Q: What does r2SCAN give for the Hf3GeN (1 3 0) surface (space group Cmcm, No. 63)?
A: The surface energy is 1.63 J m-2.

Q: What does r2SCAN give for the ScAlTeO6 (10-12) surface (space group P-31c, No. 163)?
A: The surface energy is 1.32 J m-2.

Q: What does r2SCAN give for the (11-20) facet of potassium zinc tin antimonide K4Zn7Sn6Sb10 (space group R3c, No. 161)?
A: The surface energy is 0.37 J m-2.

Q: What does r2SCAN give for the (0001) facet of lead bismuth telluride PbBiTe4 (space group R-3m, No. 166)?
A: The surface energy is 0.05 J m-2.

Q: What does r2SCAN give for the ordered Hg0.5Zn0.5Se (1 2 0) surface (space group Pna2_1, No. 33)?
A: The surface energy is 0.25 J m-2.

Task: estimate the r2SCAN result for the (0 1 0) facet of Nb-Zn-Ga compound NbZn2Ga (space group Cmcm, No. 63).
Answer: surface energy 1.46 J m-2

Q: What does r2SCAN+D4 give for the SiSe (0 2 1) surface (space group Cmc2_1, No. 36) (remark: may be polar)?
A: The surface energy is 0.18 J m-2.

Task: estimate the r2SCAN result for the TiSi39C40 (1 1 0) surface (space group Cm, No. 8) (remark: may be polar).
Answer: surface energy 3.32 J m-2

Q: What does r2SCAN give for the (11-20) facet of Sr-Pd-Cu compound Sr3Pd2Cu (space group P-3m1, No. 164)?
A: The surface energy is 0.55 J m-2.

Q: What does r2SCAN give for the (1 0 0) facet of thallium indium selenide TlInSe2 (space group Fd-3m, No. 227)?
A: The surface energy is 0.20 J m-2.

Q: What does r2SCAN+rVV10 give for the Ba3ScSbTeS3 (21-30) surface (space group P-3, No. 147)?
A: The surface energy is 0.71 J m-2.

Task: estimate the r2SCAN result for the (11-22) surface of YSF (space group P-6m2).
Answer: surface energy 0.77 J m-2